- AuCuSn2(11-20) (space group P-3m1, No. 164), 8.6 Å thick: PBE calculated VBM–CBM gap 0.00 eV
- SnPtSSe3 (space group Pm), neutral O interstitial, 24-atom cell, from the pure elements: LDA (remark: doubtful: it includes the strain energy of another functional's geometry) ΔEf -0.84 eV